r2SCAN+rVV10 gives the reaction [C4H9S]* + HfCp2Cl2 → Cl* + [C4H9S]Hf(C5H5)2Cl (HfCp2Cl2 = dichlorobis(cyclopentadienyl)hafnium) at a full inhibitor layer of butanethiol (bound by BuSH + OH* → C4H9S* + H2O; 3.3 per nm²) on amorphous HfO2 with 6.7 OH per nm² (1.19 nm² cell) (remark: an unconfirmed saddle; one patch of a glass that a learned potential made) a TS Hf···S distance, shorter reacting contact of 2.66 Å, a longer active Hf-S distance in the transition state of 3.07 Å, a TS Cl···Hf distance, shorter reacting contact of 2.69 Å and a longer active Cl-Hf distance in the transition state of 3.39 Å.
r2SCAN+rVV10 gives the reaction [C2H5S]* + HfCl4 → Cl* + [C2H5S]HfCl3* at a full inhibitor layer of diethyl sulfide (bound by Et2S → C2H5S* + C2H5*; 2.7 per nm²) on clean W(110) (lateral cell area: 1.48 nm²) (remark: an unconfirmed saddle) a Hf–S distance between the reacting atoms in the transition state of 2.58 Å, a Hf–Cl distance between the reacting atoms in the transition state of 3.04 Å and a Cl–W distance between the reacting atoms in the transition state of 2.45 Å.
r2SCAN+rVV10 predicts that the reaction [C4H9S]* + HfI4 → I* + [C4H9S]HfI3 at a full inhibitor layer of butanethiol (bound by BuSH → C4H9S* + ½ H2; 5.7 per nm²) on clean Ru(0001) (lateral cell area: 1.57 nm²) (remark: an inhibitor lifts off the surface, over an unknown barrier; includes a rearrangement of the surface) has a Hf–S distance between the reacting atoms in the transition state of 2.34 Å, a Hf–I distance between the reacting atoms in the transition state of 4.02 Å and an I–Ru distance between the reacting atoms in the transition state of 3.53 Å.